Q: What does vdW-DF-C09 give for GaB$_{3}$N$_{2}$As$_{2}$ [R3m]?
A: The electronic DOS in a window of about ±0.2 eV centered on the Fermi energy is 0.022 states/eV per atom.

Q: What does PBEsol give for Ni$_{2}$W$_{3}$ [Immm]?
A: The electronic DOS in a window of about ±0.2 eV centered on the Fermi energy is 0.704 states/eV per atom.

Q: What does PBE give for NbW$_{2}$Mo$_{2}$ [Fmmm] ((100) in-plane biaxial strain of +2%)?
A: The electronic DOS in a window of about ±0.2 eV centered on the Fermi energy is 0.499 states/eV per atom.

Task: estimate the vdW-DF-cx result for L11 PtCu.
Answer: electronic DOS in a window of about ±0.2 eV centered on the Fermi energy 0.420 states/eV per atom and average v$_{F}$ 7.491 10⁵ m/s

Task: estimate the rev-vdW-DF2 result for TiWMoSi6 [Fmm2].
Answer: electronic DOS in a window of about ±0.2 eV centered on the Fermi energy 0.328 states/eV per atom

Q: What does rev-vdW-DF2 give for HfNbCN [P4/mmm]?
A: The electronic DOS in a window of about ±0.2 eV centered on the Fermi energy is 0.353 states/eV per atom and the average v$_{F}$ is 8.080 10⁵ m/s.

Q: What does PBE give for TaRuCo$_{2}$ [P4/mmm] (+3.6% [110]/[001] shear strain)?
A: The electronic DOS in a window of about ±0.2 eV centered on the Fermi energy is 1.072 states/eV per atom, the average v$_{F}$ is 3.127 10⁵ m/s, the energy relative to the unstrained structure is 8.939 meV per atom and the τ is 6.159 GPa.

Q: What does LDA give for molybdenum diphosphide [C2/m]?
A: The electronic DOS in a window of about ±0.2 eV centered on the Fermi energy is 0.222 states/eV per atom.

Q: What does PBEsol give for VW$_{3}$CN$_{3}$ [P3m1] (+2.25% [11$\bar{2}$0]/[1$\bar{1}$00] shear strain)?
A: The electronic DOS in a window of about ±0.2 eV centered on the Fermi energy is 0.432 states/eV per atom, the energy relative to the unstrained structure is 3.884 meV per atom and the τ is 5.580 GPa.

Q: What does PBEsol give for Cu$_{2}$HfVO$_{4}$ [P4/mmm]?
A: The electronic DOS in a window of about ±0.2 eV centered on the Fermi energy is 0.345 states/eV per atom, the spin polarization P close to the Fermi level is 35.74 % and the largest atomic spin magnetic moment is 2.084 μB.

Task: estimate the LDA result for dinickel germanide [P6$_{3}$/mmc] (remark: doubtful: the average over energy may be far from the value at the Fermi level itself, and can even change the other way).
Answer: electronic DOS in a window of about ±0.2 eV centered on the Fermi energy 0.577 states/eV per atom

Q: What does PBE+D3(BJ) give for GaAlNAs [Pmm2]?
A: The electronic DOS in a window of about ±0.2 eV centered on the Fermi energy is 0.159 states/eV per atom and the average v$_{F}$ is 4.648 10⁵ m/s.

Q: What does PBEsol give for Pt6Ge2Si [P-62m]?
A: The electronic DOS in a window of about ±0.2 eV centered on the Fermi energy is 0.204 states/eV per atom.

Task: estimate the PBEsol result for PtAgCu$_{4}$ [Pm].
Answer: electronic DOS in a window of about ±0.2 eV centered on the Fermi energy 0.295 states/eV per atom

Task: estimate the GFN1-xTB (tight binding) result for germanium-II.
Answer: electronic DOS in a window of about ±0.2 eV centered on the Fermi energy 0.400 states/eV per atom, average v$_{F}$ 12.64 10⁵ m/s and relative energy E$_{rel}$ (reference: P63/mmc structure) 454.0 meV per atom

Task: estimate the rSCAN result for TaVH [Cm] ((001) in-plane biaxial strain of +0.5%).
Answer: electronic DOS in a window of about ±0.2 eV centered on the Fermi energy 0.593 states/eV per atom and average v$_{F}$ 4.639 10⁵ m/s

Task: estimate the PBEsol result for MnNiSSe [Pmc2$_{1}$] ([100] axis strained uniaxially by +0.5%).
Answer: electronic DOS in a window of about ±0.2 eV centered on the Fermi energy 0.424 states/eV per atom, spin polarization P close to the Fermi level 79.09 % and largest atomic spin magnetic moment 3.346 μB

Q: What does PBEsol give for PtCo$_{3}$Si$_{4}$ [R3]?
A: The electronic DOS in a window of about ±0.2 eV centered on the Fermi energy is 0.438 states/eV per atom.

Task: estimate the vdW-DF-cx result for BiSb$_{3}$SeTe$_{5}$ [Imm2] ((001) biaxial strain, ε$_{∥}$ = +1.5%, ε$_{⊥}$ = 0).
Answer: electronic DOS in a window of about ±0.2 eV centered on the Fermi energy 0.574 states/eV per atom

Task: estimate the LDA result for InGaAl₂Se₆ [P-3m1, No. 164].
Answer: electronic DOS in a window of about ±0.2 eV centered on the Fermi energy 0.371 states/eV per atom

Q: What does WC give for YNbSi4 [I4/mmm]?
A: The electronic DOS in a window of about ±0.2 eV centered on the Fermi energy is 0.576 states/eV per atom.

Q: What does rev-vdW-DF2 give for TaMoS$_{3}$Se [P3m1] ((0001) in-plane biaxial strain of -0.5%)?
A: The electronic DOS in a window of about ±0.2 eV centered on the Fermi energy is 0.437 states/eV per atom.

Task: estimate the LDA result for ZnAl [R$\bar{3}$m] ((0001) in-plane biaxial strain of +1%).
Answer: electronic DOS in a window of about ±0.2 eV centered on the Fermi energy 0.294 states/eV per atom and average v$_{F}$ 14.47 10⁵ m/s

Q: What does PBEsol give for IrPd$_{2}$NiGe$_{2}$ [P$\bar{4}$m2] ([001] axis strained uniaxially by +1.6%)?
A: The electronic DOS in a window of about ±0.2 eV centered on the Fermi energy is 0.387 states/eV per atom.